First-principles data

| crystal | space group | theory | density of states within about 0.2 eV of the Fermi level [states/eV per atom] | mean Fermi velocity [10⁵ m/s] |
|---|---|---|---|---|
| ZrNbCSi | R3m | DFT (PBEsol) | 0.665 | 3.654 |